Calculations on Co3Fe6Ti (Pmmm, orthorhombic) with DFT-PBE yield an enthalpy of formation of -0.10 eV per atom.
With r2SCAN+U, we obtain for Rb2KMoF6 (Fm-3m) an enthalpy of formation of -2.99 eV per atom.
With r2SCAN+U, we obtain for Co3O6Sb2 (P-1, triclinic) an enthalpy of formation of -1.23 eV per atom.
Calculations on PtSi3U2 (Pmm2, orthorhombic) with DFT-r2SCAN yield an enthalpy of formation of -0.71 eV per atom.